First-principles data

Q: What does r²SCAN+rVV10 give for Ag₂CdGeTe₂Se₂ (C2)?
A: The theoretical band gap is 0.47 eV.

Q: What does r2SCAN meta-GGA give for a (112)-oriented Sc₅O₂ surface (C2/c)?
A: The work function is 3.30 eV.

Task: estimate the r2SCAN meta-GGA result for Mg₂Zr₅O₁₂ (P1).
Answer: density 5.26 g/cm³, energy above competing phases 32 meV/atom and cohesive energy 7.02 eV/atom

Task: estimate the HSE06 hybrid DFT result for Mg₃Nb₄O₁₂F₂ (R-3m).
Answer: theoretical band gap 4.01 eV

Task: estimate the r2SCAN meta-GGA result for Na2ZrGeO5 (P21/c).
Answer: depth of the self-trapped hole's level 2.35 eV and hole self-trapping energy 0.909 eV

Task: estimate the G0W0@r²SCAN, with the vacuum from r²SCAN result for a (111)-oriented Mg₂ZrO₄ surface (Pbam).
Answer: ionisation energy by G0W0 7.65 eV and electron affinity by G0W0 1.09 eV

Q: What does r²SCAN+rVV10 give for a (01-12)-oriented ZnSnBiSb surface (R3m)?
A: The surface energy is 0.55 J/m².

Task: estimate the r2SCAN meta-GGA result for LiTaN₂ (R-3m).
Answer: bulk modulus 151 GPa